Computed values

| Compound | System | Theory | Remark | Result |
|---|---|---|---|---|
| bare Ru(0001) | reaction Hf(NMe2)4 → C8H23HfN4* + H* (by C-H scission; Hf(NMe2)4 = tetrakis(dimethylamido)hafnium) at a full inhibitor layer of diethyl disulfide (bound by Et2S2 → 2 C2H5S*; 2.5 per nm²), less one molecule per cell,, 1.57 nm² cell | r2SCAN+rVV10 | an unconfirmed saddle | reacting C···H separation at the transition state 1.59 Å; reacting H···Ru separation at the transition state 2.06 Å; reacting C···Ru separation at the transition state 2.43 Å |
| pristine TiN(100) | reaction W(CO)6 → W(CO)5* + CO* at a full inhibitor layer of aniline (bound by aniline → C6H6N* + ½ H2; 4.5 per nm²), 1.78 nm² cell | optB88-vdW//r2SCAN+rVV10 | not checked against measurements | energy change of reaction from isolated reactants to adsorbed products 0.80 eV |
| (-111) facet of monoclinic HfO2 bearing 2.3 terminal and 2.3 bridging hydroxyl (OH) groups per square nanometer | reaction Ru(tmm)(CO)3 → Ru(tmm)(CO)2* + CO (Ru(tmm)(CO)3 = tricarbonyl(trimethylenemethane)ruthenium), 1.31 nm² cell, gas at 10 Pa | transition-state theory on r2SCAN+rVV10 | this method missed its lab check on sticking probabilities | Arrhenius parameter Ea for the rate constant from the adsorbed state at 250 °C 1.48 eV; log10(A / s⁻¹) for the reaction from the adsorbed state at 250 °C 13.0; log10 of the forward rate constant from the adsorbed state (s⁻¹) at 250 °C -1.2; log10 of the reverse rate constant in s⁻¹ at 250 °C 9.6; log10 of the reactive sticking coefficient at 250 °C -10.9 |
| clean Cu(111) | reaction HfCp(NMe2)3 → C11H22HfN3* + H* (by C-H scission; HfCp(NMe2)3 = (cyclopentadienyl)tris(dimethylamido)hafnium) at a full inhibitor layer of (dimethylamino)dimethyl(octyl)silane (bound by SiMe2(nOct)(NMe2) → SiC12H28N* + ½ H2; 1.3 per nm²), 1.48 nm² cell, gas at 10 Pa | transition-state theory on optB88-vdW//r2SCAN+rVV10 | not checked against measurements; the inhibitors move aside, over an unknown barrier; with estimated vibrations | Arrhenius parameter Ea for the rate constant from the adsorbed state at 250 °C 1.31 eV; log10 of the forward rate constant from the adsorbed state (s⁻¹) at 250 °C 0.1; log10 of the reactive sticking coefficient at 250 °C -10.4 |
| amorphous SiO2 surface bearing 4.1 OH groups per nm² | reaction Ir(MeCp)(chd) → Ir(MeCp)* + chd (Ir(MeCp)(chd) = (1,3-cyclohexadiene)(methylcyclopentadienyl)iridium), 1.45 nm² cell | rev-vdW-DF2//r2SCAN+rVV10 | not checked against measurements; one patch of a glass that a learned potential made; the slab has a lower form | reaction energy from the separated reactants to the separated products 3.10 eV; ΔE_rxn (separated reactants → separated products, surface annealed) 2.60 eV |
| clean W(110) | reaction C8H18O3P* + H2 → OctPO3H2 + H* at a full inhibitor layer of octylphosphonic acid (bound by OctPO3H2 → PC8H18O3* + ½ H2; 5.4 per nm²), 1.48 nm² cell, gas at 10 Pa | transition-state theory on optB88-vdW//r2SCAN+rVV10 | r2SCAN+rVV10 missed its lab check on layers' densities and losses; the loss may only thin the layer | log10 of the net rate per site in s⁻¹ at 150 °C, for this reaction in the absence of competing ones -24.8; log10 of the net rate per site in s⁻¹ at 250 °C, for this reaction in the absence of competing ones -17.5; log10 of the net rate per site in s⁻¹ at 350 °C, for this reaction in the absence of competing ones -12.5; log10 of the net rate per site in s⁻¹ at 450 °C, for this reaction in the absence of competing ones -9.0 |